DFT results

According to r2SCAN meta-GGA, TaTi2Co9 in P-3m1, no. 164 (remark: doubtful: the cell and its end members may not have kept one structure) has a ΔE_mix vs. Pm-3m TiCo3 and Pm-3m TaCo3 of 65.83 meV atom⁻¹.